Computed values

A defect pair of a substitutional gold dopant and a substitutional sulfur dopant (AuSi–SSi) in diamond cubic elemental silicon (charge +1, spin 1, about C3v symmetry, nucleus: S with 3 Si at 2.32 Å and 1 Au at 2.71 Å, part of the defect, 2.71 Å from the atom with the most spin) was studied in r2SCAN on HSE06 geometries (remark: the ground state is unsure), where its C<sub>Q</sub>(³³S) equals 19.4 MHz and its Voronoi spin population of the atom equals 0.020 electrons.
A defect pair of a sulfur substitutional on nitrogen and a vacant aluminum site (SN–VAl) in w-aluminium nitride (charge 0, spin 1, about Cs symmetry, nucleus: S with 3 Al at 2.25 Å, part of the defect, 2.98 Å from the atom with the most spin) was studied in HSE06, where its C<sub>Q</sub>(³³S) equals 2.79 MHz, its EFG asymmetry (V<sub>xx</sub> − V<sub>yy</sub>)/V<sub>zz</sub> equals 0.61, its Voronoi spin population of the atom equals 0.086 electrons, its local s-channel spin population (PAW-sphere projection) equals 0.011 electrons, its p-projected spin magnetization within the atom's PAW sphere equals 0.054 electrons and its d-orbital spin population in the atom's PAW sphere equals 0.003 electrons.